Simulation summary

Crystal  Space group  System  Theory  Mean tensile surface stress (τ11 + τ22)/2 [N/m]
FeMo₂S₄  C2/c  (101̄) surface plane, outermost layer 2 S, subsurface S  r2SCAN  0.7
YNi₂B₂C  I4/mmm  (101) surface plane, outermost layer a half layer of Y, subsurface Ni  r2SCAN  1.0
Sr₂Mn₃Sb₂O₂  I4/mmm  (118) surface plane, outermost layer a half layer of Mn, subsurface SrSb  r2SCAN  0.4
KNaPrNbO₅  P4/nmm  (101) surface plane, outermost layer Na, subsurface 2 O  r2SCAN  0.1
YbOs₂Si₂  I4/mmm  (001) surface plane, outermost layer a half layer of Yb, subsurface Si  r2SCAN  0.2
Co2FeAl  Fm-3m  (111) surface, ending in half a plane of Fe over Co  r2SCAN  0.0
stannite Cu₂MnSnS₄  I4̄2m  (001) surface plane, outermost layer a half layer of Cu, subsurface 2 S  r2SCAN  -0.1
La₂AgP₂O  C2/m  (201̄) surface plane, outermost layer La, subsurface P  r2SCAN  1.8
Sr2Ca3Ag2  C2/m  (001) surface, ending in Ca over Ag  r2SCAN  0.3
Li₂AgPb  F4̄3m  (110) surface plane, outermost layer Li₂AgPb, subsurface Li₂AgPb  r2SCAN  0.3
Zr₂Al₄C₅  R3̄m  (101̄1) surface plane, outermost layer C, subsurface Zr and Al  r2SCAN  -0.4
LaB₂C₂  P4/mbm  (001) surface plane, outermost layer a half layer of La, subsurface B₂C₂  r2SCAN  1.6
Cd4ZnTe5  R3m  (11-20) surface, ending in Cd4ZnTe5 over Cd4ZnTe5  r²SCAN+rVV10  0.4
C12H10Cl3N2Sb  P-1  (001) surface, ending in Cl over 5 H  r²SCAN+rVV10  0.2
SrAl₂Ge₂  P3̄m1  (101̄1) surface plane, outermost layer Al, subsurface Ge  r2SCAN  0.4
Ca₂Ru₃O₈  C2/m  (110) surface plane, outermost layer O, subsurface O and Ca  r2SCAN  0.7